DFT results

- gaseous PH2Ph⁺, doublet, cation of: phenylphosphine: ωB97X-D3(BJ) r(P-H) (center to ligand) 1.405 Å, r(P-C) (center to ligand) 1.734 Å, C-P-H bond angle 111 °, H-P-H bond angle 109 °
- gaseous PH2(OMe)⁺, doublet, cation of: methoxyphosphine: ωB97X-D3(BJ) r(P-H) (center to ligand) 1.404 Å, P–O distance 1.548 Å, H-P-H bond angle 111 °, minimum H-P-O angle 106 °, widest H–P–O angle 111 °
- gaseous PH2Ph, name: phenylphosphine: ωB97X-D3(BJ) r(P-H) (center to ligand) 1.420 Å, r(P-C) (center to ligand) 1.835 Å, C-P-H bond angle 98 °, H-P-H bond angle 93 °
- gaseous PH⁺, doublet, cation of: phosphorus monohydride: ωB97X-D3(BJ) P–H distance 1.428 Å
- gaseous PH2I⁻, doublet, anion of: iodophosphine: ωB97X-D3(BJ) r(P-H) (center to ligand) 1.418 Å, P–I distance 3.149 Å, H-P-H bond angle 93 °, H-P-I bond angle 85 °
- gaseous PH2(NEt2)⁺, doublet, cation of: (diethylamino)phosphine: ωB97X-D3(BJ) r(P-H) (center to ligand) 1.411 Å, P–N distance 1.670 Å, H-P-H bond angle 104 °, minimum H-P-N angle 101 °, widest H–P–N angle 102 °
- gaseous PH2⁻, singlet, anion of: phosphorus dihydride: ωB97X-D3(BJ) r(P-H) (center to ligand) 1.430 Å, H-P-H bond angle 92 °
- gaseous PH2(OiPr)⁺, doublet, cation of: isopropoxyphosphine: ωB97X-D3(BJ) r(P-H) (center to ligand) 1.406 Å, P–O distance 1.543 Å, H-P-H bond angle 109 °, minimum H-P-O angle 106 °, widest H–P–O angle 113 °